A substitutional vanadium impurity at the Ti site in SnTiS4 [P-3m1] (substitution level 1/4) was studied in PBE+D3(BJ), where its energy of substitution equals 1.76 eV. The (100) surface of NbMo5 [P2/m] (5.5 Å film) was studied in PBE, where its mean density of states in a window of roughly ±0.2 eV centred on E_F equals 1.211 states/eV per atom. Within PBEsol, the (11-20) surface plane of CoNiAs2 [P-3m1] (slab thickness = 5.4 Å) is found to have a mean density of states in a window of roughly ±0.2 eV centred on E_F of 0.786 states/eV per atom. A neutral In monovacancy (V_{In}) in CdInAlO4 [R3m] (28-atom supercell) was studied in PBE, where its computed widest gap in the density of states around E_F equals 1.167 eV and its computed HOMO-LUMO energy gap ΔE_HL equals 0.000 eV.